Computed values

| Crystal | Symmetry | Case | Functional | Result | expt. |
|---|---|---|---|---|---|
| LiCo2AsO6 | C2/m | no spin | r2SCAN+U | enthalpy of formation -1.50 eV/atom | - |
| Co5Ni3B7 | Pmm2 | - | r2SCAN | bulk elastic modulus 277 GPa | - |
| GaSiS | R-3m | - | r2SCAN+rVV10 | total magnetic moment per atom 0.00 Bohr magnetons per atom | - |
| LiNiSbO4 | Imma | - | r2SCAN+U | D_calc 5.33 g/cm³; decomposition energy (negative if stable) 6 meV per atom | - |
| CoVS2 | P3m1 | - | r2SCAN | D_calc 4.28 g/cm³; decomposition energy (negative if stable) 109 meV per atom; E_coh 4.65 eV/atom | - |
| rocksalt hafnium carbide | - | NSP calculation | r2SCAN | enthalpy of formation -1.09 eV/atom | HfC (Fm-3m): formation enthalpy = -230.1 kJ/mol, or -1.192 eV/atom (298 K) |
| SrPdTl2 | Cmcm | - | r2SCAN+rVV10 | enthalpy of formation -0.50 eV/atom | - |
| NaLi3S2 | P21/m | - | r2SCAN+rVV10 | enthalpy of formation -1.42 eV/atom | - |
| LaNiI | P-3m1 | - | r2SCAN+rVV10 | D_calc 6.12 g/cm³; decomposition energy (negative if stable) 31 meV per atom; E_coh 4.49 eV/atom | - |
| Ce10Co2Si5 | I422 | - | r2SCAN | D_calc 6.71 g/cm³; E_coh 4.74 eV/atom; total DOS at the Fermi energy 0.83 per eV per atom | - |
| CrTiCl6 | R3 | - | r2SCAN+U | computed Eg 1.54 eV | - |
| Lu2Pd2Sn | P4/mbm | - | r2SCAN | shear elastic modulus 31 GPa; Young's modulus of elasticity 84 GPa | - |
| Na2CoF6 | P-31m | - | r2SCAN+U | enthalpy of formation -2.37 eV/atom | - |
| Mn3Co11Si2 | Pm-3m | - | r2SCAN | enthalpy of formation -0.19 eV/atom | - |
| LiAgF4 | I4/mcm | - | HSE06 | computed Eg 3.13 eV | - |
| ScMnNi4 | F-43m | - | r2SCAN | total magnetic moment per atom 0.94 Bohr magnetons per atom | - |